When an isolated Ru adatom on Ru(0001) with in-surface Pb at a concentration of 1/4 ML is calculated with PBEsol (remark: the adatom is metastable, as it's lower once it enters or rearranges the surface; the added element's arrangement is assumed), the shortest distance to an Ru atom at the most stable adsorption site is 2.35 angstrom, the adatom z coordinate at its ground-state site, with the clean surface's topmost atom at z = 0 is 0.71 angstrom, the Bader charge in the most favourable adsorption site is -0.18 e and the absolute value of the Hirshfeld-projected spin moment on the adatom, most stable site is 0.00 μ_B.